First-principles data

Within DFT (PBE), Zn2SeTe (Pm) (-1.5% biaxial strain in the (001) plane) is found to have a conduction-band effective mass of 0.10 m₀.

Within TASK, ZnGeO2 (Cmc21) is found to have a conduction-band effective mass of 0.36 m₀.

Within DFT-LDA, Bi2FeAlO6 (R3) (-0.75% biaxial strain in the (0001) plane) is found to have a conduction-band effective mass of 4.48 m₀.

Within DFT-LDA, MgSnZn2O4 (C2/m) (remark: doubtful) is found to have a conduction-band effective mass of 0.72 m₀.

HfMoO5 (Pm) (-3% uniaxial strain along [100]) was studied in DFT (PBE) (remark: doubtful), where its conduction-band effective mass equals 1.16 m₀.

Within DFT (PBEsol), ordered Mg0.5Zn0.5GeO2 (P3m1) is found to have a conduction-band effective mass of 0.96 m₀.

Within DFT (PBE), ilmenite-type calcium stannate is found to have a conduction-band effective mass of 0.38 m₀.

Within DFT (PBEsol), YScB4N6 (Cm) is found to have a conduction-band effective mass of 1.34 m₀.

Tl4V2O7 (P-3m1) (+1% uniaxial strain along [1-100]) was studied in DFT (PBE) (remark: doubtful), where its conduction-band effective mass equals 1.32 m₀.

ZrTi2GeO8 (P2) (+3% uniaxial strain along [010], other dimensions held) was studied in DFT (PBEsol), where its conduction-band effective mass equals 1.08 m₀.

Within DFT (PBE), HfZrGeO6 (P3m1) is found to have a conduction-band effective mass of 1.10 m₀.

baddeleyite-type hafnium oxide (at 7.5 GPa) was studied in revPBE, where its conduction-band effective mass equals 1.30 m₀.

Within PBE+D3(BJ), a 2D slab of ordered AlSe0.75S0.25 (remark: doubtful) is found to have a conduction-band effective mass of 0.47 m₀.

Within DFT (PBEsol), ordered Sn2Ge0.5Si0.5O4 (P3m1) (remark: doubtful) is found to have a conduction-band effective mass of 0.87 m₀.

BP (boron phosphide) (P-6m2) (-1% biaxial strain in the (0001) plane) was studied in GFN1-xTB (tight binding) (remark: doubtful), where its conduction-band effective mass equals 0.72 m₀. As measured, unstrained BP (zincblende, F-43m) has an electron mass of 0.67 m_e (300 K).

ordered In0.4Ga0.6P0.4As0.6 (Imm2) (at 1 GPa) was studied in DFT (PBEsol), where its conduction-band effective mass equals 0.04 m₀.

Sn3GeO8 (C2/m) (-1.5% uniaxial strain along [100]) was studied in DFT (PBEsol), where its conduction-band effective mass equals 0.15 m₀.

perovskite potassium zinc fluoride (Pm-3m) (-2.25% uniaxial strain along [001]) was studied in DFT (PBE), where its conduction-band effective mass equals 0.44 m₀.

Within DFT (PBEsol), ordered Ga0.75Al0.25N (R3m) is found to have a conduction-band effective mass of 0.19 m₀.

Within DFT (PBE), ordered Mg0.4Zn0.6O (R-3m) (at 9 GPa) is found to have a conduction-band effective mass of 0.27 m₀.

Zn2SnGeO6 (R3) (+0.75% biaxial strain in the (0001) plane) was studied in r2SCAN meta-GGA, where its conduction-band effective mass equals 0.23 m₀.

InCrBr3 (P21/c) (-1% biaxial strain in the (001) plane) was studied in rev-vdW-DF2 (remark: doubtful: the gap is so narrow that the bands may be inverted), where its conduction-band effective mass equals 1.12 m₀.

Within PBE+D4, LiPO2H2 (C2/m) is found to have a conduction-band effective mass of 1.02 m₀.

Within DFT (PBEsol), AlNbO4 (aluminum niobate) (P21/c) (at 3 GPa) (remark: doubtful) is found to have a conduction-band effective mass of 1.12 m₀.